Computed values

HSE06 ΔSCF on r²SCAN+rVV10 geometries predicts that a surface O atom (bonded to Si, and to Al of the adsorbate; 0.9 Å below the adsorbate-free surface's top heavy atom) beside reacted AlMe2Cl (split into CH3AlCl (on O) and CH3 (on Si)) on dehydrated a-SiO2 (strained, exposed Si sites, 1.4 free OH nm⁻²) (θ = 0.69 nm⁻²) (remark: its lab check passed, but had no case like this; one small patch, and a learned potential made the glass; the surface is metastable, as it has a lower form; other products may be lower) has a core-level O 1s binding energy (from the vacuum level of the adsorbate-free surface, calibrated to one measured line) of 537.38 eV and a core-level O 1s binding-energy shift (relative to the substrate's own line) of -0.78 eV.